DFT results

According to ωB97M-V/C-PCM//B3LYP-D4, HCl attack on the Hf-O bond of the cluster Hf(OH)3-OAl(OH)2(H2O) representing doped or mixed HfO2, aqueous phase (direct reaction with 1 M pre-associated etchant without forming an adduct, 3 extra explicit solvent waters) (remark: this method missed its lab check; includes the metal's uptake of water; the metal may hold too few waters; forms with a further bridge, which can be much lower, were left out) has a ΔG of the reactant complex vs. separated reactants (25 °C) of -130.8 kJ/mol, a ΔG_TS vs. isolated reactants (Hf–Cl formation + Hf–O scission, T = 25 °C) of -92.7 kJ/mol and a product-complex free energy at 25 °C, referenced to the free reactants of -131.4 kJ/mol.

At the PBE0-D3(BJ)/SMD//B3LYP-D4 level, the wet-etch step in which aqueous F⁻ breaks the Si-O bond of the SiGe cluster model Si(GeH3)3-OH (associative attack at 1 molar etchant, with 3 more water molecules included explicitly) (remark: this method missed its lab check) shows a ΔG of the reactant complex vs. separated reactants (25 °C) of 15.3 kJ/mol, a ΔG‡(TS1) vs. separated reactants (Si–F formation, 25 °C) of 54.1 kJ/mol, a ΔG_IM relative to the sum of the isolated reactants (adduct intermediate, T = 25 °C) of 36.6 kJ/mol, a free energy of the second transition state (Si–O bond breaking and 2 hydrogen transfers) with respect to the isolated reactants at 25 °C of 88.2 kJ/mol and a product-complex free energy at 25 °C, referenced to the free reactants of 83.7 kJ/mol.

At the r²SCAN-D4/SMD//B3LYP-D4 level, acidic In–N hydrolysis (cluster: In(NH2)2(NH3)-NHIn(NH2)2(NH3), model for: InN, etchant: aq. H3O⁺) (extra explicit H2O: 3, etchant: 1 mol/L, reaction type: hydrolysis) (remark: this method missed its lab check; includes the metal's uptake of water; the metal may hold too few waters; forms with a further bridge, which can be much lower, were left out) shows a ΔG of the reactant complex vs. separated reactants (25 °C) of -359.5 kJ/mol, a free energy change from the separate reactants to the In-N bond-breaking transition state at 25 °C of -283.6 kJ/mol and a product-complex free energy at 25 °C, referenced to the free reactants of -317.5 kJ/mol.

At the LC-ωPBE-D3(BJ)/SMD//B3LYP-D4 level, Si–N bond scission by N(CH3)4⁺/OH⁻ in water for the Si(NH2)F2-NHSiH3 cluster model of silicon nitride (microsolvated by 3 additional H2O, c(preassociated etchant) = 1 mol/L, associative path) (remark: this method missed its lab check) shows a ΔG of the reactant complex vs. separated reactants (25 °C) of 30.7 kJ/mol, a Gibbs energy change from the separated reactants to the first intermediate (adduct) at 25 °C of -45.9 kJ/mol, a free energy of the hydrogen-transfer transition state TS2 with respect to the isolated reactants at 25 °C of 8.5 kJ/mol, a ΔG of the second intermediate vs. separated reactants (adduct, 25 °C) of 5.5 kJ/mol and a product-complex free energy at 25 °C, referenced to the free reactants of -65.2 kJ/mol.